First-principles data

With r2SCAN+rVV10, we obtain for tetragonal CsK2SiF7 (space group P4/mbm, no. 127) a mean atomic volume of 15.5 A^3/atom.

Calculations on the (001) surface plane of tetragonal Ni12Ge3Te2 (space group I4mm, no. 107) (spin-restricted) with r2SCAN+rVV10 yield a surface formation energy of 0.50 J/m².

With r2SCAN, we obtain for monoclinic Dy2CrO6 (space group C2/c, no. 15) a bulk modulus B of 132 GPa.

Calculations on monoclinic SrLaMnTaO6 (space group P21, no. 4) with r2SCAN+U yield a mean atomic volume of 13.3 A^3/atom.

With r2SCAN, we obtain for InGa5(OH)6F12 (space group P-3) a mean atomic volume of 10.3 A^3/atom.

Calculations on LiAlSi2As4 (space group P-42c) with the study of doping limits (r2SCAN, against HSE06's band edges) yield a p-type dopability limit above the valence band edge of 0.57 eV, an n-type dopability limit below the conduction-band minimum (CBM) of 0.14 eV and a doping limit (lesser of n-type and p-type) of 0.14 eV.

Calculations on the (110) surface plane of cubic BaCuGe (space group P213, no. 198) with r2SCAN+rVV10 yield an electron work function of 2.18 eV.

Calculations on rhombohedral Al3RuO6 (space group R-3c, no. 167) with r2SCAN yield an elastic shear modulus of 144 GPa and a Young's modulus of elasticity of 365 GPa.

With r2SCAN, we obtain for trigonal Pt5Si4 (space group P-3m1, no. 164) a magnetic moment per atom of 0.00 Bohr magnetons per atom.

Calculations on the (0001) surface of Hf5Ru8Pt15B4 (space group P-6m2) (slab: large) with learned potential, on a structure that it relaxed and DFT didn't yield a C adsorption energy from a machine-learned potential (geometry optimized with that potential, not DFT) of 2.40 eV, an O adsorption energy from a machine-learned potential (geometry optimized with that potential, not DFT) of 0.22 eV and a MLIP-predicted adsorption energy difference (C minus O) at the MLIP-optimized geometry without DFT reoptimization of 2.18 eV.

Calculations on TlBa6Ru4NbO18 (space group P-3m1) with HSE06 yield a calculated smallest valence-to-conduction band separation at the same k-point of 0.71 eV.

With r2SCAN+U, scaled to measurement, we obtain for K2Ca(SO4)2 (space group R-3m) (ion: Mn2+, site: Ca) a r2SCAN+U-derived photon energy of Mn(II) emission of 2.21 eV.

With r2SCAN, we obtain for the (310) surface plane of cubic NaCu3Ga2Nb2O12 (space group Pn-3, no. 201) (remark: may be polar) a surface formation energy of 1.19 J/m².

With r2SCAN+rVV10, we obtain for RaTiN2 (space group I-42d) a mean atomic volume of 17.7 A^3/atom.

Calculations on monoclinic Pb8Tb18TiI18 (space group Cm, no. 8) with r2SCAN+rVV10 (remark: 4f moments left out) yield a magnetic moment per atom of 0.00 Bohr magnetons per atom.

With r2SCAN+rVV10, we obtain for monoclinic Pb4BiMn5Te10 (space group C2/m, no. 12) a maximum magnetic moment on an individual atom of 4.45 Bohr magnetons, a saturation magnetic polarisation Js of 0.00 T, a magnitude of the spin polarization at the Fermi level of 0.00 % and a lowest energy among non-FM spin configurations, referenced to FM of -26 meV per magnetic atom.

Calculations on wurtzite gallium(III) phosphide (space group P63mc, no. 186) with PBEsol yield a bulk modulus B of 85 GPa. In experiments on GaP (zincblende, F-43m), the bulk modulus is 88.7 GPa.

Calculations on Cs2SiSb2 (space group C2/c) with r2SCAN+rVV10 yield a magnetic moment per atom of 0.00 Bohr magnetons per atom.

With r2SCAN, we obtain for rhombohedral PbGeO3 (lead metagermanate) (space group R-3, no. 148) an elastic shear modulus of 23 GPa and a Young's modulus of elasticity of 57 GPa.

With r2SCAN, we obtain for orthorhombic WRu2Ir (space group Pmm2, no. 25) a signed spin polarisation of the current (majority +, minority −) of 0.00 %, a smallest unscreened plasma frequency for any polarisation direction of 5.57 eV, a maximum directional plasma frequency ωp,max of 7.31 eV, an electron mean free path–resistivity product λρ_0 of 7.8 10⁻¹⁶ Ω m², a best-axis ρλ product of 5.6 10⁻¹⁶ Ω m² and a worst-axis ρλ product of 10.3 10⁻¹⁶ Ω m².

Calculations on tetragonal Ba5Sc2Nb14O23F2 (space group I4/mmm, no. 139) with PBEsol yield a calculated energy band gap of 0.00 eV.

Calculations on the (110) surface plane of monoclinic NaAu3Hf2O6 (space group C2/m, no. 12) with r2SCAN yield a surface formation energy of 0.83 J/m².

With r2SCAN, we obtain for the (101) surface plane of monoclinic LuTi8O6 (space group P2/m, no. 10) a surface formation energy of 1.61 J/m².

Calculations on orthorhombic Ca2MgTeSe2 (space group Immm, no. 71) with r2SCAN+rVV10 yield a density ρ of 4.18 g/cm³, an E_compound − E_competing phases of 62 meV atom⁻¹ and an E_coh per atom of 4.21 eV/atom.